DFT results

We ran PBEsol on CoNiAgIr (Pmm2) (+1% uniaxial strain along [010], other dimensions held) and found that its net magnetic moment μ is 0.7 Bohr magnetons per atom.

We ran AM05 on orthorhombic Co<sub>2</sub>Ru<sub>2</sub>YLaB<sub>4</sub> (C222) (remark: doubtful: it includes the strain energy of another functional's geometry) and found that its formation energy is -0.5 eV atom⁻¹.

When CuV2Te4 (C2/m) is calculated with r²SCAN, the net magnetic moment μ is 0.5 Bohr magnetons per atom.

We ran r²SCAN on tetragonal MgTl<sub>2</sub>SiS<sub>4</sub> (I-42m) (at the lattice parameters of K<sub>2</sub>MgSiS<sub>4</sub>) and found that its theoretical minimum direct energy gap is 1.235 eV.

When Cd2Ge2AsP3 (C2) is calculated with mTASK, the theoretical band-gap energy is 1.6 eV.

We ran HSE06 on rhombohedral Ag<sub>2</sub>LaMg (R-3m) (remark: without LO-TO splitting) and found that its highest phonon wavenumber at q = 0 (without LO–TO splitting) is 220 cm-1.

When monoclinic PdPtBa<sub>4</sub> (C2/m) is calculated with HSE06, the formation energy is -0.6 eV atom⁻¹.

We ran LDA on cubic InFe<sub>2</sub>Mn (Fm-3m) (remark: not the ground state; doubtful) and found that its G<sub>H</sub> is 90.40 GPa, its polycrystalline Young's modulus (Hill) is 237.0 GPa, its C11 is 280.0 GPa, its C12 is 173.4 GPa, its C44 is 128.8 GPa and its ν (Hill average) is 0.311.